crystal	case	theory	remark	peak energy of the O K-edge absorption (5th of 5 peaks) [eV]
a-InZnO (In:Zn = 1:1)	O atom (neighbours In at 2.08 Å (which has 6 O), In at 2.11 Å (6 O), In at 2.16 Å (5 O)), no defects, quench #7, broadening = 1 eV, energy calibrated to expt. ZnO peak	r2SCAN with a full core hole	such values missed their lab check; a learned potential made the glass	545.2
a-InZnO (In:Zn = 5:1)	O atom (neighbours Zn at 1.93 Å (which has 4 O), Zn at 1.99 Å (4 O), In at 2.07 Å (6 O)), no defects, quench #2, broadening = 1 eV, energy calibrated to expt. ZnO peak	r2SCAN with a full core hole	such values missed their lab check; a learned potential made the glass	546.2